Computed values

## VWSSe3 [P3m1, #156]
PBEsol results
net magnetization: 0.1 μ_B/atom

## MnZnAsF [P3m1], at 6 GPa
HSEsol results
net magnetization: 1.2 μ_B/atom